Simulation summary

La$_2$GeBr$_2$ in #164 by PET-OMAD-S+D3(BJ) (machine-learned potential) (remark: doubtful: it relaxed to a cell whose proportions differ from the given one's by over 8%) -> arithmetic mean of the Voigt and Reuss shear moduli 13.57 GPa, VRH-averaged elastic modulus E 35.74 GPa, elastic stiffness coefficient c$_{11}$ 64.03 GPa, elastic stiffness coefficient c$_{12}$ 36.49 GPa, elastic stiffness coefficient c$_{13}$ 31.01 GPa, elastic stiffness coefficient c$_{33}$ 26.98 GPa
Ba2ReNiO6 in Fm-3m by CHGNet 0.3.0 (machine-learned potential) -> arithmetic mean of the Voigt and Reuss shear moduli 35.14 GPa, VRH-averaged elastic modulus E 95.34 GPa, elastic stiffness coefficient c$_{11}$ 141.1 GPa, elastic stiffness coefficient c$_{12}$ 95.63 GPa, elastic stiffness coefficient c$_{44}$ 47.08 GPa, Poisson's ratio (Hill) 0.357
ordered Hf$_{0.75}$Ti$_{0.25}$P in #164 by PET-OMAD-S (machine-learned potential) -> arithmetic mean of the Voigt and Reuss shear moduli 78.51 GPa, VRH-averaged elastic modulus E 199.8 GPa, max. Γ phonon freq. (computed cell) 406.6 cm^-1, energy relative to the ordered P3m1 structure 3.873 meV/atom, Poisson's ratio (Hill) 0.273, longitudinal sound velocity v$_l$ (polycrystalline) 5.379 km s⁻¹
Cu$_2$SnP$_2$ (copper tin phosphide) in #164 by PET-MAD-S 1.6 (machine-learned potential) -> arithmetic mean of the Voigt and Reuss shear moduli 38.63 GPa, VRH-averaged elastic modulus E 101.4 GPa, elastic stiffness coefficient c$_{11}$ 126.5 GPa, elastic stiffness coefficient c$_{12}$ 69.09 GPa, elastic stiffness coefficient c$_{13}$ 66.01 GPa, elastic stiffness coefficient c$_{33}$ 160.8 GPa
Ir$_2$Ni$_4$In$_2$C (iridium nickel indium carbide) in #123 by MACE-MPA-0 (machine-learned potential) -> arithmetic mean of the Voigt and Reuss shear moduli 57.73 GPa, VRH-averaged elastic modulus E 156.0 GPa, elastic stiffness coefficient c$_{11}$ 259.2 GPa, elastic stiffness coefficient c$_{12}$ 115.1 GPa, elastic stiffness coefficient c$_{13}$ 151.7 GPa, elastic stiffness coefficient c$_{33}$ 213.8 GPa
MnFe intermetallic in #65 by PET-OMat-S (machine-learned potential) -> arithmetic mean of the Voigt and Reuss shear moduli 89.34 GPa, VRH-averaged elastic modulus E 226.1 GPa, Poisson's ratio (Hill) 0.266, longitudinal sound velocity v$_l$ (polycrystalline) 5.830 km s⁻¹, S-wave velocity of the polycrystalline material 3.294 km s⁻¹, θ$_D$ from the mean sound velocity 487.9 K
BaCa3O4 in Pm-3m by WC -> arithmetic mean of the Voigt and Reuss shear moduli 60.30 GPa, VRH-averaged elastic modulus E 150.4 GPa, elastic stiffness coefficient c$_{11}$ 188.4 GPa, elastic stiffness coefficient c$_{12}$ 54.54 GPa, elastic stiffness coefficient c$_{44}$ 56.24 GPa
GaSeO in #1 by PBEsol (remark: doubtful: the k-mesh, or the interpolation on it, may be too coarse) -> arithmetic mean of the Voigt and Reuss shear moduli 18.84 GPa, VRH-averaged elastic modulus E 51.28 GPa
RuCoAg$_2$Al$_6$ intermetallic in #156, constrained to the RuCoCu$_2$Al$_6$ lattice by SevenNet-0 (machine-learned potential) -> arithmetic mean of the Voigt and Reuss shear moduli 43.95 GPa, VRH-averaged elastic modulus E 123.2 GPa, elastic stiffness coefficient c$_{11}$ 265.5 GPa, elastic stiffness coefficient c$_{12}$ 188.6 GPa, elastic stiffness coefficient c$_{13}$ 159.8 GPa, elastic stiffness coefficient c$_{33}$ 340.5 GPa
MnFe$_3$Ga$_4$ intermetallic in #123 by PET-OMat-S (machine-learned potential) -> arithmetic mean of the Voigt and Reuss shear moduli 46.45 GPa, VRH-averaged elastic modulus E 125.7 GPa, elastic stiffness coefficient c$_{11}$ 184.8 GPa, elastic stiffness coefficient c$_{12}$ 122.5 GPa, elastic stiffness coefficient c$_{13}$ 132.3 GPa, elastic stiffness coefficient c$_{33}$ 147.6 GPa
WMoIrRh intermetallic in #47 by PET-OMat-S (machine-learned potential) -> arithmetic mean of the Voigt and Reuss shear moduli 155.2 GPa, VRH-averaged elastic modulus E 396.6 GPa, Poisson's ratio (Hill) 0.278, longitudinal sound velocity v$_l$ (polycrystalline) 5.622 km s⁻¹, S-wave velocity of the polycrystalline material 3.118 km s⁻¹, θ$_D$ from the mean sound velocity 419.8 K
GeSnO3 in R3m by PBEsol -> arithmetic mean of the Voigt and Reuss shear moduli 49.38 GPa, VRH-averaged elastic modulus E 129.1 GPa, elastic stiffness coefficient c$_{11}$ 221.5 GPa, elastic stiffness coefficient c$_{12}$ 119.8 GPa, elastic stiffness coefficient c$_{13}$ 61.38 GPa